First-principles data

Crystal, Space group, Functional, Result
anatase HfO2, "I41/amd, no. 141", DFT-r2SCAN, Hf-site V_zz 5.36 ×10²¹ V/m²; (V_xx − V_yy)/V_zz at the Hf site 0.00; absolute value of the nuclear quadrupole coupling constant of hafnium 437 MHz; Hf NQR frequency ν_NQR (highest line) 93.6 MHz; O-site V_zz 0.58 ×10²¹ V/m²; (V_xx − V_yy)/V_zz at the O site 0.57
triclinic AlBa2Cu2F12, "P-1, no. 2", DFT-r2SCAN, Ba-site V_zz -2.60 ×10²¹ V/m²; (V_xx − V_yy)/V_zz at the Ba site 0.90; absolute value of the nuclear quadrupole coupling constant of barium 14.9 MHz; Ba NQR frequency ν_NQR (highest line) 8.37 MHz; Cu-site V_zz 7.67 ×10²¹ V/m²; (V_xx − V_yy)/V_zz at the Cu site 0.25
hexagonal Al3Cu2NiSc3, "P-62m, no. 189", DFT-r2SCAN, Sc-site V_zz 0.83 ×10²¹ V/m²; (V_xx − V_yy)/V_zz at the Sc site 0.90; absolute value of the nuclear quadrupole coupling constant of scandium 4.42 MHz; Sc NQR frequency ν_NQR (highest line) 0.865 MHz; Ni-site V_zz 3.27 ×10²¹ V/m²; (V_xx − V_yy)/V_zz at the Ni site 0.00
tetragonal PtRh2Ti3, "P4/mmm, no. 123", DFT-r2SCAN, Rh-site V_zz 4.48 ×10²¹ V/m²; (V_xx − V_yy)/V_zz at the Rh site 0.00